Computed values

formula, space group, system, method, remark, result
bulk InP (F-43m) in which Al substitutes for 6.25% of the In (N_Al = 1.2×10²¹ cm⁻³), -, "neutral dopants in a periodic supercell, lattice constants fixed at the undoped r2SCAN+rVV10 values, without SOC", HSE06 on r2SCAN geometries, not checked against measurements, "shift of the valence band maximum on doping, referenced to the host atomic cores -0.044 eV; Bloch spectral weight of the VB edge 97 %; Al character of the VBM 0.6 %; ΔEC on doping (host-core aligned) 0.014 eV; Bloch character retained by the conduction band edge 100 %; Al contribution to the conduction band minimum 1.7 %"
(CH3)3CNH2 adsorbed on Ir(111) precovered with 7.8 NH per nm², -, 1.03 nm² cell, optB88-vdW//rev-vdW-DF2, the same calculation in rev-vdW-DF2 missed its lab check on clean surfaces; the layer has a lower arrangement that the search missed, adsorption energy E_ads (negative = bound) -0.75 eV
ordered Hf0.5Zr0.5O2, Pc, "Si(Hf)-Al(Zr) pair, polar orthorhombic phase, Hf and Zr in alternate (001) planes, charge 0, spin 1/2, about C1 symmetry, nucleus: Hf with 7 O at 2.09 to 2.25 Å, 3.66 Å from the atom with the most spin", DD-PBE0 on HSE06 geometries, "a lower, rearranged state exists; the isotropic part lacks core polarization", A_iso(¹⁷⁷Hf) -7.38 MHz; ¹⁷⁷Hf dipolar HFC A_dip (A∥ = A_iso + 2A_dip) 0.23 MHz
α-cristobalite SiO2(101) with a surface NH2 density of 4.9 nm⁻², -, "band of the antisymmetric N-H stretch of weakly hydrogen-bonded NH2 bonded to Si (2 modes per cell) at the reacting site after the step N-H* + HfCl4 → N-HfCl3* + HCl, lateral cell size 1.6 nm²", HSE06-D3(BJ), such values missed their lab check in r2SCAN+rVV10; one of several forms of this termination; the product may have lower forms, intensity-weighted mean harmonic frequency 3633 cm^-1
gaseous Fe(C2Me2)(CO)4, -, name: (2-butyne)tetracarbonyliron, binary-encounter-Bethe (BEB) theory on Hartree-Fock orbitals with an ωB97M-V threshold, not checked against measurements; its ionization threshold is unsure, electron-impact ionisation rate coefficient for Maxwellian electrons at kT = 2 eV 5.5e-16 m³/s; electron-impact ionisation rate coefficient for Maxwellian electrons at kT = 3 eV 3.6e-15 m³/s; electron-impact ionisation rate coefficient for Maxwellian electrons at kT = 5 eV 2.2e-14 m³/s; electron-impact ionisation rate coefficient for Maxwellian electrons at kT = 10 eV 1.2e-13 m³/s
Si-Si bond scission by HF(aq) in Si(OH)3-Si(GeH3)3 (a molecular model of SiGe), -, "3 additional explicit water molecules, 1 M etchant, associative pathway, not the lowest path found", ωB97M-V/SMD//B3LYP-D4, this method missed its lab check, largest free energy barrier at 25 °C measured from the reactants or any preceding minimum 61.1 kJ mol⁻¹
thermal ALD cycle W(CH3)6 / purge / H2O / purge for W on W(110), -, "doses: 10 Pa for 2 s then 100 Pa for 10 s, with 5 s purges", a mean-field microkinetic model on r2SCAN+rVV10//rev-vdW-DF2 (worse than guessing on published processes), "this model missed its lab check; the model has no sink for the precursor's carbon, so any that stays limits growth; saturation is unsure, as dense layers rebuild the surface; no growth of W, with solid C favoured; that may be false, as this functional puts deposition too far uphill", net W atom uptake per ALD cycle at 100 °C 0.00 atoms/nm²; net W atom uptake per ALD cycle at 200 °C 0.00 atoms/nm²
gaseous SiMe(OH), -, name: hydroxo(methyl)silicon, binary-encounter-Bethe (BEB) theory on G0W0 levels//ωB97X-D3(BJ), this method missed its lab check, σ_max (total electron-impact ionization) 8.77 Å²
Ga dangling bond with three N back-bonds plus an added H atom near the interface between Si3N4 and the polar faces of GaN, -, "depth 0.6 Å in the GaN, Ga-polar (0001) face against Si3N4, interface 1", HSE06 hybrid DFT, one site in one model; a lower structure may be missing; not checked against measurements, "ΔE_rxn for passivation at EF = (EC + EV)/2 of GaN (molecular H2 reservoir, negative = exothermic) -0.11 eV"
NbN (niobium nitride), P-6m2, "Sn solute, chemical potentials bounded by the elemental phases or spontaneous vacancy formation, competing compounds not considered", PBEsol on r2SCAN geometries, the same calculation in r2SCAN missed its lab check; this route is in doubt, "equilibrium activation energy for diffusion by the N vacancy mechanism, relative to its most stable site (Nb-rich limit) 8.63 eV; activation energy for N-vacancy-mediated diffusion at equilibrium under N-rich conditions, referenced to the most stable site 16.61 eV"
amorphous Ga2O3, -, "Ga atom (with a share of the trapped electrons; neighbours O at 1.92, 2.03, 2.10 and 2.14 Å; nearest metal Ga at 2.52 Å; 2.58 Å from the defect) at an O vacancy holding one H (charge -1; as H on metal; the missing O was bonded to 3 Ga; nearest metals Ga at 2.0 Å, Ga at 2.0 Å, Ga at 2.6 Å, Ga at 2.7 Å and Ga at 3.0 Å)", r2SCAN ΔSCF, "not checked against measurements; a learned potential made the glass; metals trap two of the electrons; without the cell's charged background, about 0.2 eV higher per unit of positive charge", "Ga 2p chemical shift in binding energy, referenced to the average of all Ga sites in the defect-free film -0.32 eV"
amorphous InGaZnO4, -, "Zn atom (neighbours O at 1.86, 1.94 and 2.02 Å; nearest metal Zn at 2.84 Å; 2.21 Å from the defect) at an O vacancy with one H 3.5 Å away (charge 0; as H on metal; the missing O was bonded to 1 In, 1 Ga and 2 Zn; the metals nearest to the vacant site are Zn at 1.6 Å, Ga at 2.1 Å, Zn at 2.2 Å, Zn at 2.2 Å and Zn at 3.6 Å)", HSE06 on r2SCAN geometries, a learned potential made the glass; this form is never the stable one in HSE06, atomic s spin population ρs in the PAW sphere 0.016 electrons; p-orbital spin population in the atom's PAW sphere 0.029 electrons; d-projected spin population within the atomic PAW sphere 0.006 electrons